First-principles data

r2SCAN+rVV10 with HSE06 band edges run on A15 trichromium silicide (100)/zircon-type zirconium silicate (110) interface (remark: this method failed a lab check: a barrier's change between two metals on one substrate) finished: barrier height Φ_Bn = 1.70 eV, barrier height Φ_Bp = 4.79 eV
r2SCAN with HSE06 band edges run on silicon(111) contacted by CaAu5 (remark: this method failed its lab check) finished: barrier height Φ_Bn = 0.68 eV, barrier height Φ_Bp = 0.44 eV
r2SCAN with HSE06 band edges run on diamond(110) contacted by Yb3Si5 (remark: this method failed its lab check) finished: barrier height Φ_Bn = 4.20 eV, barrier height Φ_Bp = 1.10 eV
r2SCAN with HSE06 band edges run on α-Ga2O3(0001) contacted by divanadium hydride (remark: this method failed its lab check) finished: barrier height Φ_Bn = -0.17 eV, barrier height Φ_Bp = 4.80 eV
r2SCAN+rVV10 with HSE06 band edges run on α-MoB(001)/orthorhombic ruthenium diantimonide (101) interface (remark: this method failed a lab check: a barrier's change between two metals on one substrate) finished: barrier height Φ_Bn = 0.46 eV, barrier height Φ_Bp = 0.06 eV
r2SCAN+rVV10 with HSE06 band edges run on B-type pentoxide-structured tantalum pentoxide (110) with a tungsten(110) overlayer finished: barrier height Φ_Bn = 1.06 eV [lab value: W on Ta2O5 (amorphous): Schottky barrier for electrons 0.67 eV (film, effective barrier, bottom interface, CVD Ta2O5 on W, I-V temperature dependence)]
r2SCAN with HSE06 band edges run on 3C-SiC(100) contacted by Rh2Sn (remark: this method failed its lab check) finished: barrier height Φ_Bn = 0.85 eV, barrier height Φ_Bp = 1.37 eV
r2SCAN with hybrid band edges run on Si0.8Sm0.2O1.9/4H-SiC interface (remark: a learned potential made the glass; this method failed a lab check: barrier for electrons; 4f levels left out) finished: electron tunneling barrier = 2.348 eV
r2SCAN with HSE06 band edges run on aluminum antimonide (001) contacted by gold (remark: this method failed a lab check: a barrier's change between two contacts on one III–V crystal; this method failed a lab check: a barrier's change between two nitrides or other such compounds on Si or Ge) finished: barrier height Φ_Bn = 1.05 eV, barrier height Φ_Bp = 0.52 eV [lab value: Au on AlSb: Schottky barrier for electrons 1.08 eV (n-type), Schottky barrier for holes 0.55 eV (300 K, p-type)]
r2SCAN with HSE06 band edges run on ScRh3 on GaAs(110) (remark: this method failed its lab check) finished: barrier height Φ_Bn = 0.45 eV, barrier height Φ_Bp = 0.78 eV
r2SCAN+rVV10 with HSE06 band edges run on rutile iridium oxide (100)/rhombohedral RbTbS2(10-14) interface (remark: this method failed a lab check: a barrier's change between two metals on one substrate; 4f levels left out) finished: barrier height Φ_Bn = 1.91 eV, barrier height Φ_Bp = 1.22 eV
r2SCAN with hybrid band edges run on P2Zr2O9/gallium nitride interface (remark: a learned potential made the glass; this method failed a lab check: barrier for electrons) finished: electron tunneling barrier = 2.866 eV
r2SCAN with HSE06 band edges run on In2AsP(110) contacted by ScRu (remark: this method failed its lab check) finished: barrier height Φ_Bn = -0.15 eV, barrier height Φ_Bp = 0.90 eV
r2SCAN with HSE06 band edges run on zinc sulfide (110) contacted by holmium (remark: this method failed a lab check: a barrier's change between two contacts on one III–V crystal; this method failed a lab check: a barrier's change between two nitrides or other such compounds on Si or Ge; 4f levels left out) finished: barrier height Φ_Bn = 0.79 eV, barrier height Φ_Bp = 2.57 eV
r2SCAN+rVV10 with HSE06 band edges run on fluorite-structured lead fluoride (111) with a tungsten(110) overlayer finished: barrier height Φ_Bn = 2.44 eV
r2SCAN with HSE06 band edges run on Sb on AlAs(110) (remark: this method failed a lab check: a barrier's change between two contacts on one III–V crystal; this method failed a lab check: a barrier's change between two nitrides or other such compounds on Si or Ge) finished: barrier height Φ_Bn = 0.83 eV, barrier height Φ_Bp = 1.16 eV
r2SCAN with HSE06 band edges run on 3C-SiC(100) contacted by Nb3Os (remark: this method failed its lab check) finished: barrier height Φ_Bn = 0.70 eV, barrier height Φ_Bp = 1.52 eV
r2SCAN+rVV10 with HSE06 band edges run on R-3m B13C2(0001) on P63/mmc MgMoN2(0001) (remark: this method failed a lab check: a barrier's change between two metals on one substrate) finished: barrier height Φ_Bn = 0.88 eV, barrier height Φ_Bp = 0.40 eV
r2SCAN with HSE06 band edges run on α-Ga2O3(0001) contacted by ScIr (remark: this method failed its lab check) finished: barrier height Φ_Bn = -0.04 eV, barrier height Φ_Bp = 4.67 eV
r2SCAN+rVV10 with HSE06 band edges run on Fm-3m NdS(100) on F-43m CdSe(100) (remark: this method failed a lab check: a barrier's change between two metals on one substrate; 4f levels left out) finished: barrier height Φ_Bn = -0.47 eV, barrier height Φ_Bp = 1.86 eV
r2SCAN with HSE06 band edges run on InGaAs2(001) contacted by MgAu (remark: this method failed its lab check) finished: barrier height Φ_Bn = -0.23 eV, barrier height Φ_Bp = 0.75 eV
r2SCAN with HSE06 band edges run on 3C-SiC(100) contacted by V3Ir (remark: this method failed its lab check) finished: barrier height Φ_Bn = 0.35 eV, barrier height Φ_Bp = 1.87 eV
r2SCAN with HSE06 band edges run on silicon(110) contacted by HfMo2 (remark: this method failed its lab check) finished: barrier height Φ_Bn = 0.39 eV, barrier height Φ_Bp = 0.73 eV
r2SCAN+rVV10 with HSE06 band edges run on rock salt-structured lithium fluoride (001) with a molybdenum(110) overlayer finished: barrier height Φ_Bn = 5.81 eV